First-principles data

Formula & Space group & Case & Theory & Average DOS within approximately ±0.2 eV of the Fermi level [states/eV per atom] \\
\hline
CuAuPd$_{3}$(001) surface & C2/c, #15 & d$_{slab}$ = 8.9 Å & r²SCAN & 1.098 \\